Fe adatom on Au(100) by RPBE (remark: the same calculation in r2SCAN+rVV10 missed its lab check on barriers) → adatom migration barrier for hopping in the most favourable direction 0.993 eV, exchange diffusion barrier with a surface atom 0.121 eV
a single Al adatom on Ir(111) under 3% of biaxial compression by RPBE (remark: not checked against measurements) → adatom migration barrier for hopping in the most favourable direction 0.153 eV
Pd adatom on Mo(211) by PBEsol (remark: the same calculation in r2SCAN+rVV10 missed its lab check on barriers) → adatom migration barrier for hopping in the most favourable direction 0.293 eV, hopping diffusion barrier along the second easiest direction 1.324 eV, exchange diffusion barrier with a surface atom 1.657 eV
Ti adatom on Hf(0001) by PBEsol (remark: the same calculation in r2SCAN+rVV10 missed its lab check on barriers) → adatom migration barrier for hopping in the most favourable direction 0.046 eV